DFT results

tetragonal Ge$_{2}$Ho$_{2}$Mg in P4/mbm, (100) slab / r²SCAN / adsorption energy of whole CO2 in r2SCAN: -2.72 eV